At the r2SCAN+D3(BJ) level, neutral Li at an interstitial site in ordered HfSe1.5Te0.5 (space group P2/m) (24-atom host supercell) shows a maximum atomic displacement in the host lattice of 0.125 Å.
According to r2SCAN, Sb on the Te site in stannite-type Cu2ZnSiTe4 (substitution level 1/16) (remark: doubtful) has a substitution energy of 0.84 eV.
At the HSE06 level, NaCNS (space group Pnma) shows a calculated direct band gap of 5.373 eV.
At the r2SCAN+rVV10 level, a neutral O vacancy (next to 3 Ga and 1 In) in CuInGa4O8 (space group F-43m) (28-atom cell, from the pure elements) (remark: doubtful: it includes the strain energy of another functional's geometry) shows an E_f of 4.34 eV.
According to r2SCAN, Nb3Al2C (space group P4132) has an enthalpy of formation of -0.58 eV/atom.
According to HSE06, the (0 0 1) surface of Rb2CdF4 (space group I4/mmm) (6.9-Å-thick slab) has an electron affinity (EA) of 1.14 eV.
At the HSE06 level, SbAs3Ag4Se8 (space group R-3m) (remark: doubtful: it includes the strain energy of another functional's geometry) shows an enthalpy of formation of -0.09 eV/atom.
According to rigid-ion Morse (force field), Ba6ZrO8 (space group Fm-3m) has a GH of 31.78 GPa, a VRH-averaged elastic modulus E of 80.51 GPa, a C11 of 116.8 GPa, a C12 of 27.95 GPa, a C44 of 25.33 GPa and a Hill-averaged Poisson ratio of 0.267.
According to LDA, SrAl4O7 (space group C2/c) has a calculated max. energy gap near EF of 3.702 eV and a calculated electronic gap between occupied and empty levels of 3.702 eV. In the lab, SrAl4O7 (C2/c) shows an optical gap of 5.11 eV (powder, doped with 15% Dy3+, combustion synthesis, UV absorption).
At the HSE06 level, the (1 0 0) surface of LaIrAl3 (space group I4mm) (6.4-Å-thick slab) shows a calculated energy band gap of 0.00 eV.
At the optPBE-vdW level, S on the P site in ordered In0.5Ga0.5P0.5Sb0.5 (space group P3m1) (substitution level 1/9) shows a calculated electronic gap between occupied and empty levels of 0.000 eV.
At the PBEsol level, a neutral missing Zr atom in ZrNbB2 (space group Amm2) (28-atom host supercell) shows a D(E) averaged from about 0.4 eV below to about 0.4 eV above EF of 0.475 states/eV per atom.
At the r2SCAN level, W on the Cr site in CrTi3TaC5 (space group R3m) (substitution level 1/4) shows a D(E) averaged from about 0.4 eV below to about 0.4 eV above EF of 0.264 states/eV per atom, a spin polarisation near the Fermi level of 16.82 %, a total spin magnetic moment of the cell of 6.579 μB and a largest single-site spin moment (m_max) of 2.286 μB.
According to PBEsol, the (1 0 0) surface of CoPt8 (space group I4/mmm) (4.1-Å-thick slab) has a surface energy σ of 2.47 J/m².
At the HSE06 level, Ba2SrB2O6 (space group C2/m) shows a shortest interatomic distance d_min of 1.374 Å.
At the PET-OMat-S (machine-learned potential) level, AsTe2 (space group P-3m1) shows an enthalpy of formation of 0.04 eV/atom.